Computed values

- Zr5Ti3N8 (space group P4/mmm, tetragonal): SOGGA average DOS within approximately ±0.4 eV of the Fermi level 0.380 states/eV per atom
- CsRbS2 (space group Imm2, orthorhombic): DD-r2SCANH calculated E_g 4.21 eV